Computed values

molybdenum diarsenide (MoAs2) in Cmc2_1 | WC (remark: doubtful: it includes the strain energy of another functional's geometry) | formation energy per atom: -0.3 eV per atom
Pb4SnSSe4 in C2/m, (100) surface, 12.3 Å film | PBEsol | VBM depth below vacuum: 4.7 eV
TiSi2 in P3212, Mg substituting for Si, 1 in 18 | PBEsol | D(E) averaged from about 0.4 eV below to about 0.4 eV above EF: 0.499 states/eV per atom
Cs2BaI4 in C2/m | PBEsol | formation energy per atom: -1.8 eV per atom
zirconia (ZrO2) in P4/nbm | MACE-MPA-0 (machine-learned potential) | formation energy per atom: -3.5 eV per atom [experiment: ZrO2 (phase not stated): formation enthalpy -258.2 kcal/mol (298 K)]
SnGe2(0 0 1) slab in Imma, H-terminated 9.0 Å slab | HSE06 | theoretical minimum direct energy gap: 0.872 eV
CuAu2Ta in P4/mmm | BLYP (remark: doubtful: it includes the strain energy of another functional's geometry) | formation energy per atom: 0.0 eV per atom
Cu3AuBa2As4 in C222 | r2SCAN | a-axis lattice constant: 6.348 Å | b-axis length: 6.364 Å | cell parameter along the c axis: 10.25 Å
ordered Ag2S0.5Se0.5 in P4mm | DD-r2SCANH | theoretical widest band gap in the vicinity of the Fermi level: 1.418 eV | theoretical HOMO-LUMO gap: 1.418 eV
Ir4YMg in F-43m | SevenNet-l3i5 (machine-learned potential) | formation energy per atom: -0.6 eV per atom
Al3Cu2Ti5 in P-1, Vac_Cu^× defect, 30-atom supercell | r2SCAN | average outward displacement of the defect's nearest neighbors: 0.013 Å | maximum host-atom displacement: 0.112 Å
WTaSe4 in Pmma | optB88-vdW | D(E) averaged from about 0.4 eV below to about 0.4 eV above EF: 0.487 states/eV per atom
CaH4SeO6 in C2/c, S_O defect (next to 2 H and 1 Se), 1 in every 12 substituted | r2SCAN | median ħω of optical transitions: 10.05 eV
MgCu2Se2 in R-3m, (10-11) surface, 10.0 Å film | r2SCAN | CBM depth below vacuum: 4.1 eV
ZrPd5Ga in P4/mmm | PBEsol | D(E) averaged from about 0.4 eV below to about 0.4 eV above EF: 0.209 states/eV per atom
Cu7Pd3 in C2/m | r2SCAN | D(E) averaged from about 0.2 eV below to about 0.2 eV above EF: 0.298 states/eV per atom